At the HSE06-D3(BJ)//r²SCAN+rVV10 with a ωB97M-V cluster correction level, the etch step (*O)3Si(NH2) + HF(g) + H2O(g) → (*O)3SiF + H2O(g) + NH3(g) (HF replacing NH2, with H2O as the proton's relay) on OH-terminated SiO2(101) (α-cristobalite, single silanols, 4.9 OH nm⁻²) (1.63 nm² cell) (remark: r2SCAN+rVV10 missed its lab check on barriers) shows an activation barrier relative to the adsorbed reactants of 0.57 eV, a barrier height relative to the separated reactants of -0.66 eV, an energy barrier for the back reaction from the adsorbed product complex of 1.11 eV and an effective barrier (largest energy rise from an earlier to a later state along the pathway, including desorption) of 1.19 eV. At the rev-vdW-DF2//r²SCAN+rVV10 level, the etch step (*Si)3SiCl + HCl(g) → (*Si)2SiCl2 + *SiH (HCl breaking the Si-Si back bond) on Si(111) capped by a monolayer of Cl, one on each topmost Si (1.15 nm² cell) (remark: r2SCAN+rVV10 missed its lab check on barriers; other bonds change too) shows an activation barrier relative to the adsorbed state of 2.78 eV, a TS energy relative to separated reactants of 2.64 eV, an activation energy of the reverse reaction of 1.53 eV and an overall barrier (largest rise from any state to a later one) of 2.78 eV. According to r²SCAN+rVV10, the ligand transfer O* + CCl4 → O-CCl3* + Cl*, which hands Cl to a top Al atom (originally bonded to 3 O) on clean amorphous Al2O3 surface (1.11 nm² cell) (remark: not checked against measurements; one patch of a glass that a learned potential made) has an activation barrier relative to the adsorbed state of 0.50 eV, a TS energy relative to separated reactants of -0.17 eV, an activation energy of the reverse reaction of 2.32 eV and an overall barrier (largest rise from any state to a later one) of 0.50 eV. According to RPBE//r²SCAN+rVV10, the reaction Cl* + H* → HCl(g) (recombinative desorption) at neighbouring atoms of two dimers in one row (Si-Cl and Si-H) on H-passivated Si0.5Ge0.5(001)-2×1, except at the reaction site, pseudomorphic to Si with −2.0% in-plane strain (2.36 nm² cell) (remark: r2SCAN+rVV10 missed its lab check on barriers; a lower path may exist; one random arrangement of the alloy; the saddle may be that of another motion) has an Ea of 2.67 eV, a reverse barrier height with respect to the products in their adsorbed state of -0.16 eV and an overall reaction barrier, maximum energy rise from any state to a subsequent state, including product desorption of 2.83 eV. At the HSE06-D3(BJ)//r²SCAN+rVV10 level, the reaction Br* + H* → HBr(g) (recombinative desorption) at two bonded surface atoms (Ge-Br and Ge-H) on otherwise H-covered Ge(110) (1.36 nm² cell) (remark: r2SCAN+rVV10 missed its lab check on barriers) shows an Ea of 2.02 eV, a reverse barrier height with respect to the products in their adsorbed state of 0.07 eV and an overall reaction barrier, maximum energy rise from any state to a subsequent state, including product desorption of 2.35 eV. According to HSE06-D3(BJ)//r²SCAN+rVV10, the reaction NH2* + FC6H4NH2 → C6H5FN* + NH3 on amorphous Si3N4 with 4.3 NH2 and 4.3 NH per nm² (1.16 nm² cell) (remark: r2SCAN+rVV10 missed its lab check on barriers; its edge-sharing tetrahedra may be unusually reactive; one patch of a glass that a learned potential made; the adsorbed and transition states count from slightly different forms of the surface; the slab has a lower form) has an activation energy from the adsorbed state of 1.82 eV. According to rev-vdW-DF2//r²SCAN+rVV10, the reaction pyrrole → C4H4N* + H* (by C-H scission) on bare Mo(110) (1.12 nm² cell) (remark: r2SCAN+rVV10 missed its lab check on barriers) has an activation energy from the adsorbed state of 0.84 eV and a TS energy relative to separated reactants of -1.42 eV. According to RPBE//r²SCAN+rVV10, the etch step *OH + *OH → *O + H2O(g) (H2O forming from OH and a neighbouring OH; once the site has reacted with 2 HBr) on clean (001)-oriented slab of monoclinic HfO2 (1.06 nm² cell) (remark: not checked against measurements; the initial surface may have a lower form; the surface is metastable, as it has a lower form) has an Ea of 1.22 eV and an overall activation energy with desorption included, taken as the largest climb from any state to a later one of 1.22 eV.